Calculated properties

formula	system	theory	remark	result
bare W(110)	reaction thiophene → C4H3S* + H* (by C-H scission), 1.13 nm² cell, gas at 10 Pa	transition-state theory on rev-vdW-DF2//r²SCAN+rVV10	this method missed its lab check on sticking probabilities; assumes that the H is carried off; with estimated vibrations	log10 of the net rate per site in s⁻¹, ignoring competing reactions (150 °C) 3.8; log10 of the net rate per site in s⁻¹, ignoring competing reactions (250 °C) 4.4; log10 of the net rate per site in s⁻¹, ignoring competing reactions (350 °C) 4.4; log10 of the net rate per site in s⁻¹, ignoring competing reactions (450 °C) 4.3
amorphous SiO₂ surface of 4.1 OH/nm² carrying the O-MoOCl₃* product of the MoOCl₄ step O-H* + MoOCl₄ → O-MoOCl₃* + HCl	reaction MoOCl3* + H2 → MoHOCl2* + HCl, 1.45 nm² surface unit cell, gas-phase pressure of 10 Pa	transition-state theory on optB88-vdW//r²SCAN+rVV10	not checked against measurements; one patch of a glass that a learned potential made; the slab has a lower form	log10 of the net rate per site in s⁻¹, ignoring competing reactions (150 °C) -13.1; log10 of the net rate per site in s⁻¹, ignoring competing reactions (250 °C) -10.1; log10 of the net rate per site in s⁻¹, ignoring competing reactions (350 °C) -8.0; log10 of the net rate per site in s⁻¹, ignoring competing reactions (450 °C) -6.5
a-Al₂O₃ with a surface OH coverage of 7.2 per nm²	reaction O-H* + MoO2Cl2 → O-MoO2Cl* + HCl at a full inhibitor layer of methanethiol (bound by MeSH + OH* → CH3S* + H2O; 4.5 per nm²), 1.11 nm² surface unit cell, gas-phase pressure of 10 Pa	transition-state theory on rev-vdW-DF2//r²SCAN+rVV10	not checked against measurements; one patch of a glass that a learned potential made; the slab has a lower form; with estimated vibrations	log10 of the net rate per site in s⁻¹, ignoring competing reactions (250 °C) -5.5; log10 of the net rate per site in s⁻¹, ignoring competing reactions (400 °C) -4.3; log10 of the net rate per site in s⁻¹, ignoring competing reactions (550 °C) -3.6
Ru (0001), bare	reaction [C4H8S]H* + RuO4 → [C4H8S]ORuO2(OH)* at a full inhibitor layer of butanethiol (bound by BuSH → C4H9S* + ½ H2; 5.7 per nm²), 1.57 nm² surface unit cell, gas-phase pressure of 10 Pa	transition-state theory on optB88-vdW//r²SCAN+rVV10	not checked against measurements; each molecule is taken to wait as the bound ion; the adsorbed precursor is ionized, so this holds only at about one per cell; with estimated vibrations	log10 of the net rate per site in s⁻¹, ignoring competing reactions (150 °C) -3.8; log10 of the net rate per site in s⁻¹, ignoring competing reactions (250 °C) -1.8; log10 of the net rate per site in s⁻¹, ignoring competing reactions (350 °C) -1.4
Mo (110), bare	reaction [C2H5O]* + Hf(NMe2)4 → NMe2* + [C2H5O]Hf(NMe2)3 (Hf(NMe2)4 = tetrakis(dimethylamido)hafnium) at a full inhibitor layer of ethanol (bound by EtOH → C2H5O* + ½ H2; 5.9 per nm²), 1.54 nm² surface unit cell, gas-phase pressure of 10 Pa	transition-state theory on rev-vdW-DF2//r²SCAN+rVV10	not checked against measurements; an unconfirmed saddle; the separated products may be too high; with estimated vibrations	log10 of the net rate per site in s⁻¹, ignoring competing reactions (150 °C) -28.8; log10 of the net rate per site in s⁻¹, ignoring competing reactions (250 °C) -24.5; log10 of the net rate per site in s⁻¹, ignoring competing reactions (350 °C) -21.5
clean TiN(100) surface	reaction HfCl4 → HfCl3* + Cl* at a full inhibitor layer of 3-hexyne (bound by hexyne → C6H9* + ½ H2; 2.8 per nm²), less one molecule per cell,, 1.78 nm² surface unit cell, gas-phase pressure of 10 Pa	transition-state theory on rev-vdW-DF2//r²SCAN+rVV10	not checked against measurements; its electronic state is in doubt; the product can fall back, so it assumes a further step that takes 1 s; with estimated vibrations	log10 of the net rate per site in s⁻¹, ignoring competing reactions (150 °C) -9.4; log10 of the net rate per site in s⁻¹, ignoring competing reactions (250 °C) -7.4; log10 of the net rate per site in s⁻¹, ignoring competing reactions (350 °C) -7.3
m-ZrO₂(1̄11) hydroxylated with 4.5 bridging OH nm⁻²	reaction O-H* + Ru(EtCp)2 → O-Ru(EtCp)* + EtCpH (Ru(EtCp)2 = bis(ethylcyclopentadienyl)ruthenium) at a full inhibitor layer of acetylacetone (enol) (bound by Hacac + OH* → C5H7O2* + H2O; 3.0 per nm²), less one molecule per cell,, 1.33 nm² surface unit cell, gas-phase pressure of 10 Pa	transition-state theory on r²SCAN+rVV10	not checked against measurements; no saddle was found; the products lie above the transition state; the reference layer relaxed to a lower form; with estimated vibrations	log10 of the net rate per site in s⁻¹, ignoring competing reactions (150 °C) -16.4; log10 of the net rate per site in s⁻¹, ignoring competing reactions (250 °C) -13.6; log10 of the net rate per site in s⁻¹, ignoring competing reactions (350 °C) -11.6
Cu (111), bare	reaction HfCp(NMe2)3 → C11H22HfN3* + H* (by C-H scission; HfCp(NMe2)3 = (cyclopentadienyl)tris(dimethylamido)hafnium) at a full inhibitor layer of 1,3-dimethylimidazol-2-ylidene (bound by IMe → C5H7N2* + ½ H2; 3.4 per nm²), 1.48 nm² surface unit cell, gas-phase pressure of 10 Pa	transition-state theory on rev-vdW-DF2//r²SCAN+rVV10	not checked against measurements; a product has no bond to the surface, and might desorb; assumes that the H is carried off; the inhibitors move aside, over an unknown barrier; with estimated vibrations	log10 of the net rate per site in s⁻¹, ignoring competing reactions (150 °C) -16.9; log10 of the net rate per site in s⁻¹, ignoring competing reactions (250 °C) -14.2; log10 of the net rate per site in s⁻¹, ignoring competing reactions (350 °C) -12.3
OH-terminated wz-CoO(0001), 5.7 bridge-bonded OH per nm², a model for cobalt's native oxide	reaction Ru(EtCp)2 → C14H17Ru* + H* (by C-H scission; Ru(EtCp)2 = bis(ethylcyclopentadienyl)ruthenium) at a full inhibitor layer of acetic acid (bound by AcOH + OH* → C2H3O2* + H2O; 5.7 per nm²), 1.40 nm² surface unit cell, gas-phase pressure of 10 Pa	transition-state theory on rev-vdW-DF2//r²SCAN+rVV10	not checked against measurements; a higher saddle may lie on the way; the product can fall back, so it assumes a further step that takes 1 s; this method nearly closes the oxide's gap; with estimated vibrations	log10 of the net rate per site in s⁻¹, ignoring competing reactions (150 °C) -37.0; log10 of the net rate per site in s⁻¹, ignoring competing reactions (250 °C) -32.7; log10 of the net rate per site in s⁻¹, ignoring competing reactions (350 °C) -29.7
amorphous Si3N4 with 4.3 NH2 and 4.3 NH per nm²	reaction benzotriazole → C6H4N3* + H* (by N-H scission, opening one of the surface's Si-N bonds), 1.16 nm² cell, gas at 10 Pa	transition-state theory on optB88-vdW//r²SCAN+rVV10	r2SCAN+rVV10 missed its lab check on sticking probabilities; its edge-sharing tetrahedra may be unusually reactive; one patch of a glass that a learned potential made; the product can fall back, so it assumes a further step that takes 1 s; the slab has a lower form; with estimated vibrations	log10 of the net rate per site in s⁻¹, ignoring competing reactions (150 °C) -3.6; log10 of the net rate per site in s⁻¹, ignoring competing reactions (250 °C) -5.1; log10 of the net rate per site in s⁻¹, ignoring competing reactions (350 °C) -6.4; log10 of the net rate per site in s⁻¹, ignoring competing reactions (450 °C) -7.4
amorphous InGaZnO4 with 6.9 OH per nm²	reaction HfCl4 → HfCl3* + Cl* at a full inhibitor layer of aniline (bound by aniline + OH* → C6H6N* + H2O; 4.3 per nm²), 1.16 nm² cell, gas at 10 Pa	transition-state theory on rev-vdW-DF2//r²SCAN+rVV10	not checked against measurements; an unconfirmed saddle; one patch of a glass that a learned potential made; the product can fall back, so it assumes a further step that takes 1 s; the slab has a lower form; with estimated vibrations	log10 of the net rate per site in s⁻¹, ignoring competing reactions (150 °C) -20.5; log10 of the net rate per site in s⁻¹, ignoring competing reactions (250 °C) -19.3; log10 of the net rate per site in s⁻¹, ignoring competing reactions (350 °C) -18.4
a-HfO₂ with a surface OH coverage of 6.7 per nm²	reaction MoO2Cl2 → MoO2Cl* + Cl*, 1.19 nm² surface unit cell, gas-phase pressure of 10 Pa	transition-state theory on HSE06-D3(BJ)//r²SCAN+rVV10	r2SCAN+rVV10 missed its lab check on sticking probabilities; a higher saddle may lie on the way; one patch of a glass that a learned potential made; other bonds change too; the product can fall back, so it assumes a further step that takes 1 s; the saddle may be that of another motion	log10 of the net rate per site in s⁻¹, ignoring competing reactions (150 °C) 2.0; log10 of the net rate per site in s⁻¹, ignoring competing reactions (250 °C) 1.7; log10 of the net rate per site in s⁻¹, ignoring competing reactions (350 °C) 1.3; log10 of the net rate per site in s⁻¹, ignoring competing reactions (450 °C) -0.4